First-principles data

ZnCd2WN4 (space group Pc) by r²SCAN -> hole effective mass (harmonic mean over directions) 1.287 m_0
RbPbI₂Br (space group Pmmm), pressurized to 6 GPa by optB88-vdW -> hole effective mass (harmonic mean over directions) 0.245 m_0
CdZnTe₂ (space group P3m1), uniaxial [112̄0] strain of -1% by rev-vdW-DF2 -> hole effective mass (harmonic mean over directions) 0.141 m_0, ΔE vs. the undeformed cell 0.376 meV per atom, uniaxial stress σ (positive in tension) -0.414 GPa
LaYAl2O6 (space group R32) by vdW-DF-cx (remark: doubtful) -> hole effective mass (harmonic mean over directions) 1.003 m_0
Ba₂OCl₂ (space group Cmmm) by DFT-LDA (remark: doubtful) -> hole effective mass (harmonic mean over directions) 2.197 m_0
Sc₅InN₆ (space group Cmmm) by GGA-PBE (remark: doubtful) -> hole effective mass (harmonic mean over directions) 0.338 m_0
LuScTa₂O₈ (space group Cm) by r²SCAN -> hole effective mass (harmonic mean over directions) 2.734 m_0
MgZn₂Se₃ (space group Imm2), +4.5% strain along [001], no Poisson relaxation by RPBE -> hole effective mass (harmonic mean over directions) 0.319 m_0, ΔE vs. the undeformed cell 10.04 meV per atom, uniaxial stress σ (positive in tension) 2.843 GPa
SnSiGeO₆ (space group P1), ε_biax = -1.5% in the (001) plane by r2SCAN+rVV10 (remark: doubtful) -> hole effective mass (harmonic mean over directions) 4.101 m_0
Zr₂GeSiO₈ (space group Imm2) by GGA-PBE -> hole effective mass (harmonic mean over directions) 1.819 m_0
Hf₂SnSiO₈ (space group Cmm2), ε_biax = +0.75% in the (010) plane by GGA-PBE -> hole effective mass (harmonic mean over directions) 2.020 m_0, ΔE vs. the undeformed cell 1.826 meV per atom, average in-plane stress (tensile positive) 3.724 GPa
MgZn₃O₄ (space group P3m1), ε_biax = +1.6% in the (0001) plane by GLLB-SC -> hole effective mass (harmonic mean over directions) 0.932 m_0